Computed values

Q: What does r2SCAN give for cleavage along a (100) plane doped with Al at Cu sites in cubic Cu (Fm-3m) (3.92 Al per nm² or 1 per 4 primitive cells of the plane, neutral cell, cut between atomic planes 1.79 Å apart)?
A: The cohesive stress at a rigid separation of 2.2 Å is 4.79 GPa.

Task: estimate the r2SCAN result for cleavage along the (11-20) plane of trigonal Pd2Al3 (P-3m1) (D513 structure, cut between atomic planes 2.11 Å apart, with Pd and Al outermost on both sides).
Answer: cohesive stress at a rigid separation of 1.4 Å 12.0 GPa, cohesive stress at a rigid separation of 1.9 Å 6.17 GPa, cohesive stress at a rigid separation of 2.6 Å 1.96 GPa and cohesive stress at a rigid separation of 3.6 Å 0.43 GPa

Task: estimate the r2SCAN result for decohesion at a (111) layer of interstitial boron atoms in cubic Al (Fm-3m) (3.63 B per nm² or 1 per 4 primitive cells of the plane, neutral cell, cut between atomic planes 2.30 Å apart).
Answer: cohesive stress at a rigid separation of 2.2 Å 3.61 GPa